{"compound": "K3SiF7", "space_group": "P4/mbm", "method": "r2SCAN meta-GGA", "heat of formation [eV atom⁻¹]": -3.3}
{"compound": "Ba4Sb2Te", "space_group": "I-42d", "system": "(310) surface", "method": "r2SCAN+rVV10", "surface energy per unit area [J m-2]": 0.7}
{"compound": "Al2La3B3O12", "space_group": "Ia-3d", "method": "r2SCAN meta-GGA", "density [g/cm³]": 5.61, "energy relative to the most stable decomposition products [meV/atom]": 313, "cohesive energy per atom [eV atom⁻¹]": 6.60}
{"compound": "AlCo4Fe6Mn(102) slab", "space_group": "P4/nmm", "method": "r2SCAN meta-GGA", "work function φ [eV]": 4.1}
{"compound": "TiHf2GeO8", "space_group": "I-4", "method": "HSE06 hybrid DFT", "calculated lowest direct bandgap [eV]": 5.31}
{"compound": "GaFe3Si2(10-10) slab", "space_group": "P6/mmm", "method": "r2SCAN meta-GGA", "work function φ [eV]": 4.4}
{"compound": "HfNH", "space_group": "Pnma", "method": "optB86b-vdW", "density [g/cm³]": 10.23, "energy relative to the most stable decomposition products [meV/atom]": 68}
{"compound": "orthorhombic TaLaO4", "method": "r2SCAN meta-GGA", "G [GPa]": 72, "Young's modulus [GPa]": 184}
{"compound": "Ti3Pd5In", "space_group": "P4/mmm", "method": "r2SCAN meta-GGA", "density [g/cm³]": 9.14, "energy relative to the most stable decomposition products [meV/atom]": 15, "cohesive energy per atom [eV atom⁻¹]": 4.71, "N(EF) [per eV per atom]": 0.78}
{"compound": "Ga3InSb3As(010) slab", "space_group": "Pmn21", "method": "r2SCAN meta-GGA", "surface energy per unit area [J m-2]": 0.5}
{"compound": "K6Si2H5S4F", "space_group": "P21", "method": "HSEsol", "calculated energy gap [eV]": 4.3}
{"compound": "CaSrTeSe", "space_group": "R3m", "method": "r2SCAN+rVV10", "density [g/cm³]": 4.46, "energy relative to the most stable decomposition products [meV/atom]": 42, "cohesive energy per atom [eV atom⁻¹]": 4.49}
{"compound": "KI", "space_group": "Pm-3m", "method": "TDDFT on the F centre (PBE0, in an embedded cluster)", "TDDFT ⟨E_abs⟩ of the F center [eV]": 1.96, "F-centre excitation energy (lowest band component, TD-DFT) [eV]": 1.96, "F-center band splitting (TDDFT) [eV]": 0.00}
{"compound": "CdLa2BaSe5", "space_group": "I4/mcm", "method": "r2SCAN+rVV10", "G [GPa]": 19, "Young's modulus [GPa]": 52}
{"compound": "Cu7S4", "space_group": "P1", "method": "r2SCAN meta-GGA", "heat of formation [eV atom⁻¹]": -0.2}
{"compound": "Al2HgS4", "space_group": "Pc", "expt.": "Al2HgS4 (tetragonal, chalcopyrite type, I-4): density 4.11 g/cm³ (X-ray density)", "method": "r2SCAN+rVV10", "density [g/cm³]": 4.08, "energy relative to the most stable decomposition products [meV/atom]": -12, "cohesive energy per atom [eV atom⁻¹]": 3.92}